First-principles data

Task: estimate the Ziman's formula (on r2SCAN's electron-phonon coupling, with PBEsol's spin-orbit correction) result for Hf3CaN4 (space group No. 221) (spin-orbit: if heavy).
Answer: (1/ρ)(dρ/dT) of the phonon-limited resistivity at 300 K in r2SCAN with any SOC correction 0.421 % per K

Task: estimate the Ziman's formula (on r2SCAN's electron-phonon coupling, with PBEsol's spin-orbit correction) result for NiTa2As (space group No. 11).
Answer: (1/ρ)(dρ/dT) of the phonon-limited resistivity at 300 K in r2SCAN with any SOC correction 0.359 % per K

Q: What does Ziman's formula (on r2SCAN's electron-phonon coupling, with PBEsol's spin-orbit correction) give for Zr10Ga3Bi3 (space group P-62m)?
A: The (1/ρ)(dρ/dT) of the phonon-limited resistivity at 300 K in r2SCAN with any SOC correction is 0.353 % per K.

Task: estimate the Ziman's formula (on r2SCAN's electron-phonon coupling, with PBEsol's spin-orbit correction) result for W3Ti (space group No. 71).
Answer: (1/ρ)(dρ/dT) of the phonon-limited resistivity at 300 K in r2SCAN with any SOC correction 0.379 % per K

Task: estimate the Ziman's formula (on r2SCAN's electron-phonon coupling, with PBEsol's spin-orbit correction) result for Zn2Ni5Ta (space group No. 123) (spin-orbit: if heavy).
Answer: (1/ρ)(dρ/dT) of the phonon-limited resistivity at 300 K in r2SCAN with any SOC correction 0.370 % per K

Q: What does Ziman's formula (on r2SCAN's electron-phonon coupling, with PBEsol's spin-orbit correction) give for In2Cd2Pt3 (space group No. 166)?
A: The (1/ρ)(dρ/dT) of the phonon-limited resistivity at 300 K in r2SCAN with any SOC correction is 0.343 % per K.

Q: What does Ziman's formula (on r2SCAN's electron-phonon coupling, with PBEsol's spin-orbit correction) give for NaCuSn2 (space group Cmcm)?
A: The (1/ρ)(dρ/dT) of the phonon-limited resistivity at 300 K in r2SCAN with any SOC correction is 0.343 % per K.

Task: estimate the Ziman's formula (on r2SCAN's electron-phonon coupling, with PBEsol's spin-orbit correction) result for Sn4AgSe5 (space group No. 87).
Answer: (1/ρ)(dρ/dT) of the phonon-limited resistivity at 300 K in r2SCAN with any SOC correction 0.341 % per K

Task: estimate the Ziman's formula (on r2SCAN's electron-phonon coupling, with PBEsol's spin-orbit correction) result for Au3Cd (space group Pm-3m).
Answer: (1/ρ)(dρ/dT) of the phonon-limited resistivity at 300 K in r2SCAN with any SOC correction 0.338 % per K

Task: estimate the Ziman's formula (on r2SCAN's electron-phonon coupling, with PBEsol's spin-orbit correction) result for PtCaP (space group No. 187).
Answer: (1/ρ)(dρ/dT) of the phonon-limited resistivity at 300 K in r2SCAN with any SOC correction 0.364 % per K

Task: estimate the Ziman's formula (on r2SCAN's electron-phonon coupling, with PBEsol's spin-orbit correction) result for B2 IrAl (space group Pm-3m).
Answer: (1/ρ)(dρ/dT) of the phonon-limited resistivity at 300 K in r2SCAN with any SOC correction 0.381 % per K

Task: estimate the Ziman's formula (on r2SCAN's electron-phonon coupling, with PBEsol's spin-orbit correction) result for TlLi2 (space group No. 63).
Answer: (1/ρ)(dρ/dT) of the phonon-limited resistivity at 300 K in r2SCAN with any SOC correction 0.359 % per K

Task: estimate the Ziman's formula (on r2SCAN's electron-phonon coupling, with PBEsol's spin-orbit correction) result for ReTa2 (space group No. 164).
Answer: (1/ρ)(dρ/dT) of the phonon-limited resistivity at 300 K in r2SCAN with any SOC correction 0.363 % per K

Task: estimate the Ziman's formula (on r2SCAN's electron-phonon coupling, with PBEsol's spin-orbit correction) result for HfCu2 (space group I4/mmm) (spin-orbit: if heavy).
Answer: (1/ρ)(dρ/dT) of the phonon-limited resistivity at 300 K in r2SCAN with any SOC correction 0.350 % per K

Task: estimate the Ziman's formula (on r2SCAN's electron-phonon coupling, with PBEsol's spin-orbit correction) result for In2AuNa (space group No. 63).
Answer: (1/ρ)(dρ/dT) of the phonon-limited resistivity at 300 K in r2SCAN with any SOC correction 0.344 % per K

Task: estimate the Ziman's formula (on r2SCAN's electron-phonon coupling, with PBEsol's spin-orbit correction) result for InAuY (space group No. 189).
Answer: (1/ρ)(dρ/dT) of the phonon-limited resistivity at 300 K in r2SCAN with any SOC correction 0.342 % per K